DFT results

## Si(111) surface with 2/3 ML of H and 1/3 ML of I at a strain of −1.75%
hybrid DFT (HSE06) results
ionisation potential: 5.23 eV
electron affinity: 4.29 eV